(101) Ti4SiBi2 surface (space group I4/mcm), film thickness 11.1 Å; r²SCAN; vacuum work function 3.78 eV
(100) Ti2FeSi2 surface (space group P4/mbm), film thickness 6.0 Å; r²SCAN (remark: doubtful); vacuum work function 3.99 eV
Hg2Yb, slab model of the (11-20) surface, thickness ≈ 10 Å, Mg substituted for the outermost Hg; r²SCAN; vacuum work function 3.80 eV
Zn6InGa8 (space group R-3), (0001) surface, 9.4 Å film; PBEsol+D3; vacuum work function 4.10 eV
(001) BiAgSr surface (space group P4/nmm), film thickness 22.5 Å; PBEsol; vacuum work function 2.42 eV
TaMoSe3Te, Cr substituting for Mo (next to 3 Se and 3 Te) in a sheet, 1 in 6; PBEsol (remark: doubtful); vacuum work function 5.09 eV
(110) NbCs2Br2I4 surface (space group C2/m), film thickness 13.6 Å; PBEsol; vacuum work function 3.77 eV
(100) Mo2TaSi6 surface (space group C2/m), film thickness 11.8 Å; PBEsol; vacuum work function 4.88 eV
(11-20) CrMo2WN4 surface (space group P-6m2), film thickness 5.6 Å; r²SCAN; vacuum work function 4.37 eV
(001) PtCuSb surface (space group Cmce), film thickness 12.9 Å; HSE12s; vacuum work function 4.78 eV
(100) V2HfP surface (space group Cmcm), film thickness 5.0 Å; r²SCAN; vacuum work function 3.57 eV
Ru2YGeSi, slab model of the (100) surface, thickness ≈ 8 Å, Co substituted for the outermost Ru; r²SCAN (remark: doubtful); vacuum work function 4.03 eV
(110) SnCoRuMn surface (space group F-43m), film thickness 4.3 Å; r²SCAN (remark: doubtful); vacuum work function 4.39 eV
VW3CN3 (space group P3m1), (11-20) surface, 7.1 Å film; HSE06; vacuum work function 4.86 eV
Nb, slab model of the (111) surface, thickness ≈ 11 Å, W substituted for the outermost Nb; PBEsol; vacuum work function 5.04 eV
HgAs2 (space group P-3m1), (11-20) surface, 5.5 Å film; HSE06; vacuum work function 4.27 eV
(10-11) Sn3Pt2 surface (space group R-3c), film thickness 11.1 Å; PBEsol; vacuum work function 4.44 eV
(110) rutile VO2 surface, film thickness 9.6 Å; PBEsol; vacuum work function 5.32 eV [lab value: VO2 (P21/c): work function = 4.81 eV]
(101) Rh3Si surface (space group I4/mcm), film thickness 8.6 Å; rev-vdW-DF2; vacuum work function 5.21 eV
(110) L21 InCu2Y surface, film thickness 6.9 Å; LDA; vacuum work function 3.53 eV
(110) Ni3Ti5 surface (space group P4/mmm), film thickness 10.5 Å; r²SCAN; vacuum work function 3.90 eV
SrZnGa2 (space group Cmcm), (110) surface, 8.5 Å film; PBEsol; vacuum work function 2.39 eV
YSi2, slab model of the (110) surface, thickness ≈ 8 Å, Lu substituted for the outermost Y; LDA; vacuum work function 4.14 eV
(110) Au4PtSc5 surface (space group P4/mmm), film thickness 7.1 Å; vdW-DF-cx; vacuum work function 3.01 eV
(001) Mo9W2 surface (space group C2/m), film thickness 10.9 Å; r²SCAN; vacuum work function 3.76 eV
(10-10) MoWC surface (space group P-3m1), film thickness 7.9 Å; v2-sregTM; vacuum work function 3.92 eV
V2PdS2Se4 (space group C2/m), 2D sheet, 2 monolayers; rVV10; vacuum work function 5.45 eV
(11-20) ordered Ta0.5Nb1.5CN surface (space group P-6m2), film thickness 4.5 Å; r²SCAN; vacuum work function 4.04 eV
(110) MoTa3 surface (space group Fm-3m), film thickness 4.6 Å; r²SCAN; vacuum work function 4.59 eV
Al3Au2NiZrSc2, slab model of the (010) surface, ~12 Å slab cut parallel to the {10-10} planes of the hexagonal parent structure; r²SCAN; vacuum work function 3.83 eV
GePbC (space group P-3m1), (11-20) surface, 5.8 Å film; r²SCAN; vacuum work function 4.68 eV
(110) Cu2RuSc8 surface (space group C2/m), film thickness 4.5 Å; r²SCAN+SOC; vacuum work function 2.98 eV